Calculated properties

crystal, space group, system, functional, remark, result
Al7BN8, Cm, "Sb on Al's site, an ordered alloy, on the 4b site with 4 N neighbours at a mean 1.90 Å", r2SCAN with HSE06 band edges, a charge may not be stable; the host's gap may be too narrow, E(2+/+) - E_VBM 2.76 eV; E_CBM - E(2+/+) 2.33 eV; E(+/0) - E_VBM 2.95 eV; E_CBM - E(+/0) 2.14 eV
corundum-type Ga2O3, -, Cl_{i} defect, hybrid DFT (HSE06), a lower state may be missing; the guest may have taken a host atom's site; the host's gap may be too narrow; this method missed its lab check, E(+/−) - E_VBM 3.15 eV; E_CBM - E(+/−) 1.48 eV
HfZrO4, Cmmm, Er on Zr's site, r2SCAN with HSE06 band edges + a polaron self-interaction correction, the host's gap may be too narrow; this method missed its lab check; 4f levels left out, E(0/−) - E_VBM 0.56 eV; E_CBM - E(0/−) 4.74 eV
α-SnO, #129, N_{O} defect, HSE06 + a hydrogenic model with r2SCAN's band mass, an unsure finite-size correction; this method missed its lab check, E(0/−) - E_VBM 0.11 eV; E_CBM - E(0/−) 0.23 eV
beta-Si3N4, P63/m, "Si on N's site next to a vacancy of N, in its lowest form at each charge", DD-r2SCAN, its two charges lie on unlike sites or axes; not checked against measurements, "E(0/2−) - E_VBM 4.22 eV; ∂(ε(0/-2) − E_VBM)/∂P -3 meV/GPa; pressure coefficient of the (0/-2) transition level relative to the conduction band, as depth below the CBM 18 meV/GPa"
monoclinic HfO2, #14, "Si_{Hf}–N_{O}, lowest-energy configuration for each charge state", hybrid DFT (HSE06), its two charges lie on unlike sites or axes; not checked against measurements, "E(2+/−) - E_VBM 2.18 eV; ∂(ε(+2/-1) − E_VBM)/∂P 0 meV/GPa; pressure coefficient of the (+2/-1) transition level relative to the conduction band, as depth below the CBM 0 meV/GPa"
ScAl7N8, #8, "Y_{Al} defect, atomically ordered alloy, substitution at the 2a Wyckoff site, 4 neighbouring N atoms, average site–N distance 1.91 Å", DD-RSH-CAM, a charge may not be stable, E(0/−) - E_VBM 5.97 eV; E_CBM - E(0/−) 0.05 eV
Sb on Sn's site beside a vacancy of S in free-standing monolayer 1T-SnS2, -, -, hybrid DFT (HSE06), such values missed their lab check, E(+/0) - E_VBM 1.89 eV; E_CBM - E(+/0) 0.63 eV; vacuum-referenced (+1/0) charge transition level -5.55 eV; E(0/−) - E_VBM 2.12 eV; E_CBM - E(0/−) 0.40 eV; vacuum-referenced (0/-1) charge transition level -5.32 eV
Se_Mo point defect in suspended monolayer 2H-MoSe2, -, -, dielectric-dependent range-separated hybrid r2SCAN, such values missed their lab check, E(+/0) - E_VBM 0.48 eV; E_CBM - E(+/0) 1.96 eV; vacuum-referenced (+1/0) charge transition level -5.51 eV; E(0/−) - E_VBM 1.50 eV; E_CBM - E(0/−) 0.93 eV; vacuum-referenced (0/-1) charge transition level -4.48 eV
cubic Sc2O3, Ia-3, "B on Sc's site, on the 24d site with 6 O neighbours at a mean 2.12 Å", DD-RSH-CAM, a charge may not be stable; the host's gap may be too wide, E(+/0) - E_VBM 2.11 eV; E_CBM - E(+/0) 5.16 eV
wurtzite AlN, #186, "N_{i}–B_{Al}, lowest-energy configuration for each charge state", hybrid DFT (HSE06), the spin is unsure; not checked against measurements, "E(+/0) - E_VBM 1.60 eV; ∂(ε(+1/0) − E_VBM)/∂P -7 meV/GPa; pressure coefficient of the (+1/0) transition level relative to the conduction band, as depth below the CBM 51 meV/GPa"
Sc_W point defect in suspended monolayer 2H-WS2, -, -, r2SCAN+rVV10+SOC, such values missed their lab check, E(+/0) - E_VBM -0.20 eV; E_CBM - E(+/0) 1.91 eV; vacuum-referenced (+1/0) charge transition level -5.92 eV; E(0/−) - E_VBM 0.64 eV; E_CBM - E(0/−) 1.07 eV; vacuum-referenced (0/-1) charge transition level -5.08 eV
Hf on W's site in free-standing monolayer 2H-WSe2, -, -, rev-vdW-DF2, such values missed their lab check, E(−/2−) - E_VBM 1.36 eV; E_CBM - E(−/2−) 0.24 eV; vacuum-referenced (-1/-2) charge transition level -3.95 eV
GeAsSe, #52, Ni_{i} defect, hybrid DFT (HSE06), a lower state may be missing; less sure for a partly filled d or f shell; a charge may not be stable; this method missed its lab check, E(2+/+) - E_VBM 0.20 eV; E_CBM - E(2+/+) 2.11 eV
diamond-cubic Ge, -, Ti_{i} defect, DD-RSH-CAM, "an unsure finite-size correction; a lower state may be missing; spin-orbit coupling matters here, and is left out; less sure for a partly filled d or f shell; a charge may not be stable; this method missed its lab check", E(2+/+) - E_VBM 0.14 eV; E_CBM - E(2+/+) 0.57 eV
B4 ZnO, -, "Vac_{O}–Vac_{O}, total spin moment of 1 μB in the +3 charge state and 0 μB in the +2 charge state", DFT (r2SCAN), one charge is never the lowest (negative U); the pair isn't bound at some charges; one charge would lose its carrier to a band; this method missed its lab check, E(3+/2+) - E_VBM -0.49 eV; E_CBM - E(3+/2+) 1.75 eV